Calculated properties

β-Si3N4(0001) with 6.0 NH2 and 6.0 NH per nm², reaction N-SiH2(SiH3)* + NH3 → N-SiH2(NH2)* + SiH4 (co-reactant's ligand exchange; following N-H* + Si3H8 → N-SiH2(SiH3)* + SiH4; the grafted Si is bonded to one NH of the surface), 1.50 nm² cell / r2SCAN+rVV10 (remark: charges from the smooth valence density) / Bader charge of the reacting N atom at the transition state -1.58 e / Bader charge of the reacting H atom at the transition state 0.49 e